DFT results

ligand-exchange intermediate for MoOCl3(g) + BH3(g) → MoH(O)Cl2(g) + BH2Cl(g), doublet, with both the old and the new bonds by ωB97X-D3(BJ) -> relative entropy at 298 K and 1 bar (vs. separated reactants) -155.6 J/(mol K), Mo–B distance for the extra bond between the two reactants 2.56 angstrom, Mayer bond order of the extra molybdenum–boron bond connecting the two reactant fragments 0.26, sum of Hirshfeld charges on the atoms of the first reactant 0.15 e, net spin population on the first reactant fragment 0.98
product complex of the gas-phase protolysis Ru(EtCp)2 + HI → Ru(EtCp)I + EtCpH, singlet; EtCpH: 1-ethylcyclopentadiene by ωB97X-D3(BJ) -> relative entropy at 298 K and 1 bar (vs. separated reactants) -151.6 J/(mol K), sum of Hirshfeld charges on the atoms of the first reactant 0.26 e
oxidative-addition intermediate for IrCl3(g) + H2(g) → IrH2Cl3(g), total spin 1, having the pre-existing bonds as well as the new ones by ωB97X-D3(BJ) -> relative entropy at 298 K and 1 bar (vs. separated reactants) -126.8 J/(mol K), sum of Hirshfeld charges on the atoms of the first reactant -0.15 e, net spin population on the first reactant fragment 2.00
SnCl2···SiH3 pre-reaction complex for gas-phase abstraction leading to SnCl + SiH3Cl, spin multiplicity 2 by ωB97X-D3(BJ) -> relative entropy at 298 K and 1 bar (vs. separated reactants) -138.6 J/(mol K), Sn–Si distance for the extra bond between the two reactants 2.58 angstrom, Mayer bond order of the extra tin–silicon bond connecting the two reactant fragments 0.85, sum of Hirshfeld charges on the atoms of the first reactant -0.08 e, net spin population on the first reactant fragment 0.77
reactant complex of the gas-phase oxidative addition Ir(hfac)(CO) + NH3 → IrH(hfac)(NH2)(CO), singlet; hfac: hexafluoroacetylacetonate by ωB97X-D3(BJ) -> relative entropy at 298 K and 1 bar (vs. separated reactants) -152.8 J/(mol K), sum of Hirshfeld charges on the atoms of the first reactant -0.33 e
the product complex of the gas-phase protolysis CoCl2 + HI → CoClI + HCl, quartet by ωB97X-D3(BJ) -> relative entropy at 298 K and 1 bar (vs. separated reactants) -103.0 J/(mol K), sum of Hirshfeld charges on the atoms of the first reactant 0.06 e, net spin population on the first reactant fragment 2.85
product-side complex on the gas-phase ligand-exchange pathway from MoO2Cl2 + AlH(CH3)2 to MoH(O)2Cl + Al(CH3)2Cl, multiplicity = 1 by ωB97X-D3(BJ) -> relative entropy at 298 K and 1 bar (vs. separated reactants) -174.6 J/(mol K), O–Al distance for the extra bond between the two reactants 1.83 angstrom, Mayer bond order of the extra oxygen–aluminum bond connecting the two reactant fragments 0.67, sum of Hirshfeld charges on the atoms of the first reactant -0.04 e
the product complex of the gas-phase ligand exchange Rh(C2H4)2(acac) + BH3 → RhH(C2H4)2 + BH2OC(CH3)(CHC(CH3)(O)), singlet; acac: acetylacetonate by ωB97X-D3(BJ) -> relative entropy at 298 K and 1 bar (vs. separated reactants) -163.0 J/(mol K), sum of Hirshfeld charges on the atoms of the first reactant 0.13 e